GGA-PBEsol predicts that the Au-Zn compound AuZn3 in #221 has a wavenumber of the lowest-lying optical phonon at the Brillouin zone centre (negative if imaginary) of 81.34 cm^-1.
revTPSS gives La2NiZnSb4 in P-4m2 (-2.4% biaxial strain in the (110) plane, other dimensions held) a computed electronic band gap of 0.0 eV.
GGA-PBEsol gives the barium tin niobium oxide Ba3SnNb2O9 in #164 (sheared by +0.75% between the [11-20] and [1-100] axes) a hole conductivity effective mass (directional harmonic mean) of 0.487 m0, a ΔE vs. the undeformed cell of 0.158 meV per atom and a shearing stress (τ) of 0.448 GPa.
WC predicts that the Cd-Al compound CdAl in #166 has a DOS within ~0.2 eV of EF of 0.327 states/eV per atom.
GGA-PBE gives ordered AgGaTe0.5Se1.5 in #42 an E_f of -0.4 eV atom⁻¹.
PBE0@PBE gives the lanthanum yttrium oxide LaYO3 in #156 a computed minimum vertical band gap of 7.073 eV.
GLLB-SC gives ordered Ge1.5Si1.5N4 in #44 (-1% (001) biaxial strain) an electron effective mass m* of 0.38 m0.
r2SCAN meta-GGA predicts that the magnesium copper oxide Mg3CuO4 in #221 (-1% (001) biaxial strain) has a volume per atom of 9 Å³ per atom.
GGA-PBEsol gives Bi2Sb2P3Cl3 in #8 a crystallographic density Dx of 5.021 g/cm3, an average nearest-neighbor distance of 2.517 Å, a lattice constant a of 20.97 Å, a b-axis length of 3.780 Å, a lattice parameter c of 7.274 Å and an angle β between the conventional lattice vectors a and c of 99.03 degrees.
DFT-LDA gives Rb2SBr3I3 in #160 (sheared by +1.5% between the [0001] and [1-100] axes) a computed electronic band gap of 0.4 eV.
GGA-PBE gives H2ZrTeO6 in #148 (under 8 GPa pressure) a computed minimum vertical band gap of 3.185 eV.
LAK predicts that Ni4FeRu3 in R-3m has a DOS within ~0.2 eV of EF of 0.857 states/eV per atom, a degree of spin polarisation around EF of -4.23 % and a maximum site-projected spin moment of 3.162 μ_B.